wurtzite GaN (P63mc), Al on Ga's site next to a vacancy of Ga, charge -1, spin 1, about C1 symmetry, nucleus: Ga with 4 N at 1.92 to 1.96 Å, 1.92 Å from the atom with the most spin, the 3rd highest in isotropic coupling's size of 3 such by DD-PBE0 on HSE06 geometries → ⁶⁹Ga nuclear quadrupole coupling eQV_zz/h 10.8 MHz, site spin magnetisation (Voronoi-cell integration) -0.003 electrons